Relaxed structures from a DFT study of Hf on Si's site next to Mg on Si's site in Si3N4 (P63/m)

They can include metastable forms and reference structures, such as a clean host or a free molecule. Learned potentials proposed many of the starting structures, and made any amorphous part.

A periodic cell (HfMgN96Si70), relaxed in HSE06:
168
Lattice="0 -13.1593 0 11.3963 -6.5797 0 -3.7988 6.5797 11.6104" pbc="T T T"
N 8.618 -15.277 0.73
Si 5.39 -14.688 0.726
Si 10.051 -14.327 0.728
N 5.179 -12.973 0.714
N 9.043 -11.322 0.735
N 1.357 -11.211 0.712
Si -0.223 -10.515 0.717
N 4.703 -8.852 0.727
N -0.002 -8.809 0.706
Si 1.589 -8.134 0.717
Hf 6.346 -7.701 0.688
N 1.445 -6.401 0.72
N 8.895 -6.426 0.709
N 5.188 -4.467 0.688
Si 3.581 -3.877 0.714
N 1.094 -2.24 0.692
N 3.798 -2.171 0.729
Si 2.432 -1.146 0.709
Si 7.471 -10.699 0.817
Si 9.391 -8.086 0.805
N 7.902 -9.004 1.418
N 6.201 -6.535 2.136
N 10.361 -17.616 2.16
Si 7.828 -15.759 2.188
N 6.231 -15.093 2.186
N 2.348 -13.388 2.166
N 10.078 -13.406 2.191
Si 5.118 -12.067 2.183
Si 2.179 -11.668 2.165
Si 9.898 -11.708 2.191
N 6.6 -11.176 2.186
N 3.763 -11.033 2.156
Si 3.957 -9.306 2.208
N 2.374 -8.598 2.174
N 10.309 -8.384 2.188
Si 1.437 -5.466 2.181
Si 8.905 -5.412 2.178
Si 6 -4.902 2.18
N 0.057 -4.411 2.176
N 2.805 -4.407 2.181
N 7.617 -4.293 2.179
Si 0.361 -2.72 2.177
N 7.841 -8.95 2.964
N 8.615 -15.273 3.644
Si 5.39 -14.686 3.647
N 5.17 -12.973 3.649
N 9.025 -11.292 3.627
N 1.357 -11.211 3.615
Si 7.445 -10.633 3.562
Si -0.226 -10.517 3.618
N 4.738 -8.884 3.618
N 0 -8.809 3.64
Si 1.595 -8.133 3.64
Si 9.335 -8.07 3.554
N 1.441 -6.398 3.64
N 8.954 -6.393 3.624
N 3.802 -2.179 3.635
Si 2.434 -1.151 3.623
Si 10.052 -14.328 3.653
Mg 6.263 -7.69 3.676
N 5.191 -4.495 3.667
Si 3.592 -3.888 3.651
N 1.099 -2.245 3.654
N 6.612 -10.971 5.03
N -1.379 -1.995 5.038
Si 5.171 -11.995 5.072
Si 2.201 -11.637 5.068
N 3.787 -10.99 5.124
Si 4.005 -9.263 5.064
N 2.404 -8.573 5.103
N -1.364 -6.806 5.105
Si 1.409 -5.444 5.091
Si 8.935 -5.419 5.083
Si -1.56 -5.098 5.099
Si 6.007 -5.01 5.126
N 0.016 -4.412 5.08
N 2.789 -4.399 5.107
N 7.607 -4.335 5.078
Si 0.23 -2.709 5.069
Si 7.813 -2.638 5.088
N 6.226 -1.946 5.101
N 2.365 -0.201 5.053
N -1.037 2.16 5.066
N 6.233 -6.642 5.278
N 7.586 -8.756 6.413
N 8.603 -15.308 6.549
N 5.233 -12.94 6.527
N 1.357 -11.183 6.506
N 8.974 -11.19 6.519
Si -0.225 -10.49 6.515
Si 7.393 -10.473 6.502
N 4.817 -8.761 6.537
Si 1.59 -8.105 6.544
Si 9.177 -8.089 6.497
Si 6.188 -7.683 6.549
N 9.032 -6.372 6.527
N 1.001 -2.175 6.516
Si 5.383 -1.506 6.546
Si 2.391 -1.139 6.49
N -0.004 -8.778 6.551
Si -1.373 -7.741 6.554
N 1.429 -6.373 6.553
N 5.173 -4.514 6.584
Si 3.585 -3.875 6.563
N 3.78 -2.159 6.566
N -1.395 -1.986 7.947
N 2.361 -0.182 7.908
Si 5.178 -11.992 7.969
N 3.798 -10.963 7.995
N 6.582 -10.976 7.955
Si 4.011 -9.245 7.981
N 2.427 -8.54 7.994
N -1.412 -6.774 7.988
N 6.18 -6.781 8.036
Si 1.39 -5.413 7.997
Si -1.592 -5.055 7.978
Si 5.998 -5.06 7.993
N -0.001 -4.387 7.971
N 2.778 -4.361 8.028
N 7.593 -4.39 7.989
Si 0.196 -2.674 7.966
Si 7.793 -2.675 7.984
N 6.2 -1.968 8.013
Si -2.42 1.153 7.977
Si 2.198 1.551 7.955
N -1.037 2.192 7.971
Si 7.378 -10.501 9.419
N 4.818 -8.751 9.439
N 7.591 -8.792 9.395
N -0.013 -8.734 9.443
Si 1.593 -8.088 9.438
Si -1.396 -7.716 9.434
Si 6.221 -7.75 9.439
N 1.445 -6.355 9.448
N -2.436 -4.616 9.424
N 1 -2.167 9.415
Si -2.221 -1.532 9.405
Si 2.368 -1.096 9.355
N -2.374 0.192 9.421
N 5.216 0.215 9.426
N 1.37 2.091 9.372
Si -0.228 2.715 9.41
N -2.79 4.408 9.43
N 5.177 -4.599 9.467
Si 3.599 -3.89 9.483
Si 5.387 -1.499 9.465
N 3.77 -2.149 9.612
N 2.36 -0.026 10.647
N -0.008 -4.408 10.84
Si 2.191 1.648 10.829
Si 5.143 -11.995 10.867
N 6.57 -11.015 10.877
N 3.81 -10.92 10.898
Si 4.021 -9.214 10.894
N 2.433 -8.53 10.886
N -1.434 -6.779 10.88
N 6.241 -6.815 10.885
Si 1.375 -5.421 10.902
Si -1.601 -5.063 10.874
Si 6.051 -5.11 10.871
N 7.623 -4.417 10.879
Si 0.172 -2.694 10.869
N -1.407 -1.998 10.853
N 6.236 -1.994 10.916
Si -2.385 1.127 10.878
N -1.01 2.178 10.869
Si -3.55 3.864 10.879
N 2.812 -4.378 10.959

A periodic cell (HfMgN96Si70, charge -1, net moment 1 μB), relaxed in HSE06:
168
Lattice="0 -13.1593 0 11.3963 -6.5797 0 -3.7988 6.5797 11.6104" pbc="T T T"
Si 6.204 -7.7 0.632
N 8.619 -15.3 0.723
Si 5.392 -14.671 0.72
Si 10.042 -14.323 0.733
N 5.183 -12.955 0.712
N 1.364 -11.204 0.719
N 8.974 -11.217 0.749
Si -0.223 -10.512 0.726
Si 7.4 -10.496 0.749
N 0.003 -8.8 0.715
N 4.819 -8.752 0.716
Si 1.589 -8.12 0.728
Si 9.229 -8.097 0.698
N 1.433 -6.396 0.72
N 8.982 -6.365 0.715
N 5.162 -4.495 0.657
Si 3.563 -3.869 0.702
N 1.116 -2.24 0.675
N 3.808 -2.168 0.728
Si 2.432 -1.145 0.711
N 7.588 -8.759 0.792
N 10.155 -8.646 1.939
N 6.173 -6.61 1.912
Si 5.999 -4.934 2.099
N 7.584 -4.29 2.127
Si 0.262 -2.722 2.118
N 10.361 -17.591 2.177
Si 7.816 -15.765 2.178
N 6.225 -15.084 2.179
N 2.376 -13.371 2.171
N 10.059 -13.393 2.174
Si 5.15 -12.023 2.166
Si 9.865 -11.674 2.174
Si 2.201 -11.648 2.169
N 6.596 -11.077 2.17
N 3.791 -10.973 2.156
Si 4.006 -9.254 2.18
N 2.412 -8.581 2.17
Si 1.425 -5.467 2.182
Si 8.906 -5.403 2.178
N 0.056 -4.44 2.18
N 2.812 -4.424 2.17
N 8.62 -15.278 3.631
Si 5.372 -14.667 3.624
Si 10.054 -14.312 3.639
N 5.167 -12.953 3.626
N 9.013 -11.382 3.637
N 1.365 -11.201 3.619
Si 7.436 -10.729 3.631
Si -0.227 -10.51 3.624
N 7.727 -9.068 3.623
N 0.009 -8.801 3.634
N 4.751 -8.758 3.632
Si 1.603 -8.138 3.636
Mg 9.478 -8.091 3.623
Hf 6.434 -7.567 3.629
N 1.471 -6.414 3.633
N 8.72 -6.278 3.627
N 5.198 -4.6 3.63
Si 3.599 -3.916 3.629
N 1.021 -2.211 3.623
N 3.794 -2.2 3.625
Si 2.398 -1.172 3.617
Si 5.151 -12.021 5.085
Si 2.201 -11.647 5.068
N 6.597 -11.077 5.092
N 3.791 -10.972 5.092
Si 4.006 -9.253 5.083
N 2.412 -8.58 5.102
N -1.336 -6.814 5.107
Si 1.425 -5.468 5.083
Si 8.906 -5.402 5.075
Si -1.532 -5.095 5.1
N 0.056 -4.442 5.081
N 2.812 -4.424 5.09
N 7.584 -4.289 5.134
Si 0.26 -2.724 5.127
Si 7.816 -2.604 5.084
N 6.224 -1.925 5.069
N 2.374 -0.211 5.062
N -1.036 2.149 5.071
Si 5.999 -4.933 5.16
N 6.173 -6.609 5.345
N -1.245 -2.069 5.307
N 8.62 -15.297 6.54
N 5.18 -12.953 6.538
N 1.364 -11.199 6.514
N 8.975 -11.221 6.528
Si -0.225 -10.51 6.52
Si 7.401 -10.497 6.515
N 4.819 -8.75 6.548
N 7.587 -8.76 6.459
Si 1.591 -8.121 6.548
Si 9.227 -8.098 6.549
N 1.437 -6.396 6.547
N 8.981 -6.366 6.537
N 3.805 -2.167 6.522
Si 5.39 -1.509 6.525
Si 2.427 -1.146 6.518
N 0.005 -8.799 6.553
Si -1.352 -7.742 6.551
Si 6.206 -7.699 6.624
N 5.162 -4.496 6.603
Si 3.563 -3.869 6.557
N 1.113 -2.245 6.569
Si 5.173 -11.994 7.976
N 3.795 -10.959 7.978
N 6.581 -10.975 7.97
Si 4.012 -9.249 7.995
N 2.427 -8.556 8
N -1.383 -6.784 7.992
Si 1.378 -5.428 7.985
Si -1.59 -5.065 7.984
Si 5.998 -5.037 8.018
N -0.004 -4.391 7.98
N 2.774 -4.403 8.003
N 7.592 -4.376 8.002
Si 0.208 -2.674 7.979
Si 7.81 -2.663 7.978
N -1.372 -1.957 8.033
N 6.232 -1.948 7.964
N 2.382 -0.192 7.953
Si -2.433 1.15 7.985
Si 2.204 1.529 7.963
N -1.03 2.17 7.977
N 6.172 -6.766 8.066
Si 7.382 -10.486 9.429
N 0.001 -8.77 9.444
N 4.821 -8.756 9.449
N 7.595 -8.771 9.426
Si 1.592 -8.096 9.442
Si -1.377 -7.732 9.437
N 1.413 -6.371 9.438
N -2.434 -4.615 9.429
N 1.019 -2.182 9.43
N 3.794 -2.182 9.43
Si 5.389 -1.502 9.404
Si 2.406 -1.151 9.385
N -2.402 0.209 9.444
N 5.197 0.218 9.418
N 1.366 1.987 9.402
Si -0.221 2.676 9.421
N -2.774 4.409 9.422
Si 6.217 -7.731 9.479
N 5.163 -4.6 9.469
Si 3.583 -3.898 9.45
Si -2.209 -1.512 9.454
N 6.228 -1.949 10.823
N 2.369 -0.187 10.8
Si 5.167 -12.008 10.88
N 3.793 -10.959 10.871
N 6.571 -10.988 10.876
Si 4.011 -9.249 10.894
N 2.437 -8.531 10.887
N -1.408 -6.774 10.877
N 6.212 -6.781 10.912
Si 1.377 -5.418 10.884
Si -1.593 -5.056 10.879
Si 6.008 -5.059 10.906
N -0.003 -4.383 10.876
N 2.78 -4.394 10.904
N 7.593 -4.384 10.895
Si 0.211 -2.671 10.88
Si 7.81 -2.667 10.875
N -1.376 -1.982 10.893
Si -2.425 1.154 10.891
Si 2.198 1.542 10.852
N -1.026 2.173 10.87

A periodic cell (HfMgN96Si70, charge -2), relaxed in HSE06:
168
Lattice="0 -13.1593 0 11.3963 -6.5797 0 -3.7988 6.5797 11.6104" pbc="T T T"
Si 6.227 -7.71 0.614
N 8.617 -15.297 0.725
Si 5.391 -14.67 0.721
Si 10.037 -14.313 0.743
N 5.175 -12.958 0.709
N 1.361 -11.202 0.718
N 8.971 -11.21 0.748
Si -0.225 -10.505 0.726
Si 7.393 -10.484 0.745
N -0.002 -8.792 0.723
N 4.823 -8.753 0.716
N 7.599 -8.766 0.668
Si 1.585 -8.116 0.728
Si 9.222 -8.102 0.688
N 1.429 -6.391 0.721
N 8.992 -6.364 0.713
N 5.164 -4.498 0.657
Si 3.566 -3.873 0.704
N 1.115 -2.241 0.674
N 3.807 -2.17 0.726
Si 2.43 -1.147 0.71
N 10.149 -8.629 1.939
N 6.212 -6.616 1.878
Si 6.012 -4.958 2.092
N 7.589 -4.292 2.126
Si 0.249 -2.71 2.12
N 10.363 -17.579 2.174
Si 7.815 -15.769 2.179
N 6.225 -15.084 2.179
N 2.373 -13.373 2.169
N 10.048 -13.379 2.182
Si 5.162 -12.016 2.165
Si 9.846 -11.652 2.184
Si 2.2 -11.649 2.168
N 6.593 -11.076 2.163
N 3.787 -10.977 2.15
Si 3.999 -9.256 2.177
N 2.402 -8.582 2.167
Si 1.416 -5.459 2.182
Si 8.915 -5.409 2.181
N 0.05 -4.432 2.179
N 2.814 -4.428 2.17
N 8.619 -15.276 3.631
Si 5.373 -14.662 3.623
Si 10.048 -14.303 3.641
N 5.159 -12.952 3.625
N 8.999 -11.331 3.638
N 1.363 -11.199 3.618
Si 7.418 -10.611 3.631
Si -0.229 -10.505 3.625
N 7.636 -9.005 3.621
N 0.005 -8.793 3.637
N 4.703 -8.752 3.633
Mg 9.369 -8.153 3.623
Si 1.602 -8.135 3.637
Hf 6.4 -7.581 3.629
N 1.466 -6.41 3.632
N 8.76 -6.267 3.628
N 5.204 -4.627 3.629
Si 3.61 -3.928 3.628
N 1.025 -2.216 3.621
N 3.799 -2.207 3.621
Si 2.399 -1.179 3.614
Si 5.162 -12.015 5.085
Si 2.2 -11.648 5.066
N 6.594 -11.074 5.098
N 3.787 -10.976 5.098
Si 3.999 -9.255 5.088
N 2.402 -8.582 5.108
N -1.347 -6.8 5.104
Si 1.417 -5.46 5.082
Si 8.915 -5.408 5.073
Si -1.55 -5.074 5.091
N 0.05 -4.435 5.082
N 2.814 -4.43 5.087
N 7.589 -4.29 5.135
Si 0.247 -2.712 5.122
Si 7.815 -2.608 5.082
N 6.225 -1.923 5.067
N 2.37 -0.214 5.057
N -1.034 2.162 5.075
Si 6.012 -4.957 5.167
N -1.25 -2.052 5.307
N 6.212 -6.615 5.379
N 8.619 -15.294 6.537
N 5.172 -12.955 6.539
N 1.361 -11.196 6.513
N 8.971 -11.216 6.531
Si -0.226 -10.503 6.522
Si 7.393 -10.485 6.519
Si 1.587 -8.117 6.55
Si -1.358 -7.732 6.547
N 1.431 -6.393 6.545
N 8.993 -6.364 6.542
N 3.805 -2.17 6.51
Si 5.389 -1.508 6.521
Si 2.426 -1.149 6.511
N -0.001 -8.791 6.558
N 7.598 -8.766 6.58
N 4.821 -8.749 6.551
Si 9.221 -8.103 6.559
Si 6.228 -7.708 6.643
N 5.165 -4.497 6.603
Si 3.567 -3.872 6.553
N 1.114 -2.248 6.566
N 2.377 -0.19 7.943
Si 5.172 -11.996 7.977
N 3.793 -10.958 7.981
N 6.578 -10.984 7.979
Si 4.016 -9.248 7.995
N 2.428 -8.554 8
N -1.386 -6.779 7.992
Si 1.376 -5.427 7.984
Si -1.593 -5.058 7.981
Si 5.998 -5.04 8.021
N -0.004 -4.39 7.981
N 2.776 -4.409 7.998
N 7.593 -4.376 8.003
Si 0.211 -2.673 7.98
Si 7.811 -2.663 7.975
N -1.361 -1.951 8.042
N 6.236 -1.945 7.959
Si -2.432 1.149 7.983
Si 2.203 1.53 7.96
N -1.03 2.176 7.979
N 6.166 -6.765 8.085
Si 7.379 -10.482 9.431
N 0.001 -8.768 9.445
Si 1.592 -8.095 9.442
Si -1.377 -7.729 9.435
N 1.407 -6.373 9.435
N -2.435 -4.612 9.43
Si 3.581 -3.897 9.447
N 1.026 -2.188 9.43
N 3.796 -2.184 9.391
Si 5.389 -1.504 9.399
Si 2.41 -1.152 9.374
N -2.4 0.21 9.446
N 5.191 0.216 9.419
N 1.366 1.991 9.4
Si -0.221 2.678 9.422
N -2.769 4.406 9.417
N 4.822 -8.757 9.453
N 7.596 -8.77 9.462
Si 6.219 -7.73 9.491
N 5.165 -4.593 9.471
Si -2.208 -1.513 9.458
N 6.24 -1.942 10.813
N 2.363 -0.187 10.782
Si 2.198 1.536 10.85
Si 5.167 -12.01 10.883
N 3.792 -10.96 10.871
N 6.569 -10.986 10.878
Si 4.011 -9.251 10.896
N 2.437 -8.53 10.887
N -1.41 -6.773 10.876
N 6.207 -6.774 10.921
Si 1.376 -5.42 10.883
Si -1.595 -5.053 10.878
Si 6.005 -5.052 10.911
N -0.005 -4.383 10.873
N 2.779 -4.405 10.895
N 7.594 -4.381 10.892
Si 0.216 -2.67 10.883
Si 7.812 -2.664 10.872
N -1.372 -1.978 10.897
Si -2.427 1.156 10.891
N -1.024 2.173 10.871

A periodic cell (HfMgN96Si70), relaxed in DD-r2SCAN (24.8% exact exchange):
168
Lattice="0 -13.1054 0 11.3496 -6.5527 0 -3.7832 6.5527 11.5686" pbc="T T T"
N 8.579 -15.216 0.729
Si 5.366 -14.624 0.725
Si 10.007 -14.27 0.727
N 5.155 -12.916 0.713
N 9.007 -11.277 0.734
N 1.352 -11.166 0.711
Si -0.22 -10.472 0.716
N -0.003 -8.772 0.705
N 4.68 -8.819 0.726
Si 1.58 -8.099 0.716
Hf 6.317 -7.672 0.689
N 1.438 -6.373 0.719
N 8.855 -6.397 0.709
N 5.169 -4.451 0.687
Si 3.569 -3.862 0.713
N 1.086 -2.232 0.692
N 3.782 -2.163 0.728
Si 2.418 -1.144 0.708
Si 7.441 -10.658 0.816
Si 9.351 -8.05 0.804
N 7.87 -8.969 1.409
N 6.173 -6.512 2.134
N 10.319 -17.542 2.154
Si 7.791 -15.694 2.181
N 6.202 -15.028 2.18
N 10.036 -13.352 2.184
N 2.337 -13.336 2.16
Si 5.098 -12.015 2.177
Si 9.858 -11.662 2.185
Si 2.17 -11.623 2.159
N 6.574 -11.129 2.18
N 3.746 -10.988 2.151
Si 3.938 -9.268 2.202
N 2.362 -8.561 2.168
N 10.263 -8.348 2.182
Si 1.432 -5.441 2.174
Si 8.869 -5.387 2.172
Si 5.975 -4.886 2.174
N 0.056 -4.392 2.17
N 2.795 -4.388 2.175
N 7.585 -4.275 2.173
Si 0.355 -2.707 2.172
N 7.807 -8.913 2.961
Si 9.294 -8.033 3.544
N 8.576 -15.212 3.632
Si 5.365 -14.622 3.636
Si 10.008 -14.272 3.641
N 5.147 -12.917 3.637
N 1.352 -11.166 3.604
N 8.989 -11.245 3.615
Si 7.415 -10.591 3.551
Si -0.223 -10.474 3.607
N 4.715 -8.851 3.607
N -0.001 -8.772 3.628
Si 1.586 -8.097 3.628
N 1.434 -6.369 3.628
N 8.916 -6.363 3.613
Si 3.579 -3.872 3.639
N 1.09 -2.236 3.643
N 3.785 -2.17 3.624
Si 2.421 -1.149 3.612
Mg 6.233 -7.661 3.666
N 5.171 -4.476 3.655
N 6.585 -10.925 5.014
Si 3.985 -9.224 5.048
N -1.377 -1.985 5.022
N 2.354 -0.203 5.037
Si 5.149 -11.944 5.056
Si 2.192 -11.592 5.051
N 3.77 -10.945 5.107
N 2.391 -8.536 5.086
N -1.36 -6.78 5.088
Si 1.404 -5.419 5.075
Si 8.899 -5.394 5.067
Si -1.554 -5.08 5.082
Si 5.982 -4.992 5.109
N 0.015 -4.394 5.063
N 2.779 -4.379 5.09
N 7.575 -4.317 5.062
Si 0.225 -2.698 5.053
Si 7.776 -2.626 5.071
N 6.197 -1.936 5.084
N -1.032 2.152 5.05
N 6.202 -6.617 5.261
N 7.554 -8.721 6.393
N 8.564 -15.246 6.527
N 5.21 -12.885 6.505
N 1.352 -11.139 6.484
N 8.938 -11.145 6.497
Si -0.222 -10.447 6.493
Si 7.364 -10.431 6.481
N -0.006 -8.742 6.528
N 4.794 -8.727 6.516
Si 1.582 -8.069 6.522
Si 9.138 -8.053 6.475
Si -1.371 -7.711 6.531
Si 6.159 -7.654 6.526
N 1.422 -6.344 6.531
N 8.992 -6.343 6.504
Si 3.572 -3.86 6.541
N 0.994 -2.168 6.494
N 3.763 -2.15 6.543
Si 5.358 -1.497 6.524
Si 2.378 -1.137 6.469
N 5.153 -4.496 6.562
Si 5.157 -11.941 7.942
N 6.556 -10.93 7.928
N -0.003 -4.369 7.944
Si 0.191 -2.662 7.939
N -1.393 -1.976 7.92
N 2.35 -0.184 7.882
Si -2.41 1.15 7.95
Si 2.189 1.542 7.928
N -1.031 2.184 7.945
N 3.781 -10.918 7.967
Si 3.991 -9.207 7.954
N 2.414 -8.504 7.967
N 6.153 -6.755 8.008
N -1.407 -6.748 7.96
Si 1.385 -5.388 7.969
Si -1.586 -5.037 7.951
Si 5.973 -5.041 7.966
N 7.56 -4.371 7.962
N 2.767 -4.341 8.001
Si 7.757 -2.664 7.957
N 6.171 -1.959 7.986
Si 2.354 -1.093 9.324
N 1.366 2.081 9.34
Si 7.349 -10.458 9.387
N 7.558 -8.756 9.363
N -0.014 -8.698 9.41
N 4.795 -8.716 9.407
Si 1.584 -8.051 9.406
Si -1.392 -7.687 9.401
Si 6.193 -7.72 9.407
N 1.437 -6.326 9.416
N -2.426 -4.599 9.391
N 5.156 -4.581 9.435
N 0.992 -2.16 9.383
Si -2.215 -1.524 9.373
Si 5.363 -1.49 9.432
N -2.365 0.194 9.388
N 5.192 0.216 9.395
Si -0.226 2.703 9.378
N -2.782 4.389 9.398
Si 3.585 -3.875 9.451
N 3.754 -2.14 9.578
N 2.346 -0.028 10.61
Si 5.122 -11.943 10.83
N 6.543 -10.969 10.84
N 2.42 -8.493 10.849
N -1.429 -6.754 10.843
N 6.215 -6.789 10.847
Si 6.026 -5.092 10.834
Si -1.595 -5.045 10.836
N -0.01 -4.39 10.802
N 7.591 -4.398 10.841
Si 0.167 -2.683 10.831
N -1.404 -1.989 10.816
Si -2.374 1.125 10.84
Si 2.181 1.639 10.792
N -1.004 2.17 10.832
Si -3.539 3.848 10.841
N 3.793 -10.874 10.86
Si 4.001 -9.175 10.856
Si 1.369 -5.397 10.864
N 2.801 -4.359 10.922
N 6.208 -1.984 10.879

A periodic cell (HfMgN96Si70, charge -1, net moment 1 μB), relaxed in DD-r2SCAN (24.8% exact exchange):
168
Lattice="0 -13.1054 0 11.3496 -6.5527 0 -3.7832 6.5527 11.5686" pbc="T T T"
Si 6.174 -7.675 0.629
N 8.579 -15.243 0.719
Si 5.366 -14.611 0.717
Si 9.997 -14.271 0.73
N 5.159 -12.903 0.709
N 1.358 -11.164 0.716
N 8.937 -11.176 0.746
Si -0.222 -10.473 0.723
Si 7.369 -10.456 0.745
N 0.001 -8.768 0.712
N 4.794 -8.722 0.712
Si 1.579 -8.088 0.725
Si 9.185 -8.065 0.696
N 1.424 -6.371 0.717
N 8.941 -6.34 0.712
N 5.141 -4.482 0.654
Si 3.549 -3.858 0.699
N 1.105 -2.236 0.673
N 3.789 -2.163 0.724
Si 2.417 -1.147 0.708
N 7.553 -8.727 0.789
N 10.108 -8.612 1.931
N 6.143 -6.589 1.905
N 3.772 -10.932 2.147
Si 5.972 -4.92 2.091
N 7.549 -4.276 2.119
Si 0.255 -2.715 2.11
N 10.318 -17.522 2.168
Si 7.778 -15.704 2.17
N 6.195 -15.025 2.171
N 2.364 -13.323 2.162
N 10.016 -13.345 2.165
Si 5.129 -11.975 2.158
Si 2.19 -11.607 2.161
Si 9.823 -11.634 2.166
N 6.569 -11.033 2.162
Si 3.985 -9.22 2.171
N 2.398 -8.548 2.162
Si 1.418 -5.446 2.174
Si 8.868 -5.382 2.169
N 0.053 -4.426 2.172
N 2.8 -4.408 2.162
N 8.58 -15.221 3.618
Si 5.347 -14.607 3.611
Si 10.008 -14.26 3.626
N 5.143 -12.901 3.612
N 8.976 -11.343 3.623
N 1.36 -11.161 3.605
Si 7.406 -10.694 3.617
Si -0.226 -10.472 3.61
N 7.701 -9.038 3.61
N 0.006 -8.769 3.62
N 4.729 -8.73 3.618
Si 1.593 -8.106 3.622
Mg 9.444 -8.053 3.609
Hf 6.404 -7.541 3.615
N 1.461 -6.389 3.619
N 8.681 -6.253 3.613
N 5.177 -4.586 3.616
Si 3.585 -3.904 3.616
N 1.012 -2.208 3.609
N 3.777 -2.195 3.611
Si 2.384 -1.173 3.604
Si 2.19 -11.606 5.049
N 2.362 -0.217 5.044
Si 5.129 -11.974 5.066
N 6.569 -11.033 5.073
N 3.772 -10.932 5.073
Si 3.985 -9.22 5.065
N 2.399 -8.548 5.083
N -1.333 -6.793 5.088
Si 1.419 -5.447 5.064
Si 8.868 -5.382 5.057
Si -1.527 -5.082 5.081
Si 5.972 -4.919 5.141
N 0.053 -4.428 5.063
N 2.8 -4.408 5.071
N 7.55 -4.276 5.114
Si 0.253 -2.716 5.107
Si 7.779 -2.597 5.065
N 6.194 -1.919 5.051
N -1.032 2.137 5.052
N 6.143 -6.588 5.325
N -1.245 -2.062 5.288
N 7.552 -8.728 6.435
N 8.58 -15.24 6.516
N 5.156 -12.901 6.514
N 1.357 -11.159 6.49
N 8.938 -11.18 6.504
Si -0.224 -10.472 6.497
Si 7.37 -10.458 6.491
N 0.003 -8.768 6.529
N 4.795 -8.72 6.524
Si 1.581 -8.089 6.523
Si 9.184 -8.066 6.525
Si -1.351 -7.717 6.527
N 1.428 -6.372 6.523
N 8.94 -6.341 6.513
Si 3.549 -3.858 6.533
N 1.103 -2.241 6.544
N 3.787 -2.162 6.497
Si 5.364 -1.503 6.501
Si 2.412 -1.149 6.494
Si 6.176 -7.674 6.599
N 5.141 -4.483 6.579
Si 5.151 -11.947 7.946
N 3.776 -10.918 7.949
N 6.553 -10.933 7.941
Si 7.772 -2.655 7.949
N 6.202 -1.943 7.935
N 2.37 -0.198 7.924
Si 2.193 1.515 7.933
N -1.026 2.158 7.948
Si 3.99 -9.215 7.966
N 2.413 -8.524 7.97
N -1.38 -6.763 7.963
N 6.144 -6.745 8.036
Si 1.371 -5.408 7.956
Si -1.585 -5.051 7.954
Si 5.972 -5.023 7.989
N -0.007 -4.377 7.951
N 2.762 -4.387 7.973
N 7.558 -4.362 7.973
Si 0.202 -2.667 7.95
N -1.372 -1.952 8.003
Si -2.424 1.143 7.955
Si 7.352 -10.447 9.394
N -0.002 -8.738 9.409
N 4.797 -8.726 9.414
N 7.56 -8.74 9.393
Si 1.581 -8.064 9.407
Si -1.376 -7.706 9.403
Si 6.187 -7.705 9.443
N 1.404 -6.347 9.404
N -2.425 -4.601 9.395
N 5.142 -4.586 9.435
Si 3.568 -3.886 9.415
N 1.01 -2.178 9.396
N 3.776 -2.177 9.394
Si -2.204 -1.507 9.419
Si 5.363 -1.497 9.37
Si 2.392 -1.152 9.351
N -2.395 0.206 9.409
N 5.172 0.216 9.384
N 1.36 1.974 9.367
Si -0.22 2.661 9.387
N -2.768 4.386 9.387
Si 5.144 -11.96 10.84
N 3.775 -10.918 10.831
N 6.543 -10.946 10.836
N 2.421 -8.499 10.847
N -1.404 -6.753 10.838
Si 1.37 -5.398 10.844
Si -1.589 -5.042 10.839
N -0.006 -4.37 10.836
Si 0.204 -2.664 10.84
Si 7.772 -2.659 10.835
N 6.197 -1.944 10.784
N 2.356 -0.193 10.761
Si 2.188 1.529 10.811
N -1.022 2.162 10.83
Si 3.989 -9.214 10.854
N 6.183 -6.76 10.872
Si 5.982 -5.045 10.866
N 2.768 -4.379 10.864
N 7.559 -4.37 10.855
N -1.376 -1.976 10.853
Si -2.416 1.147 10.851
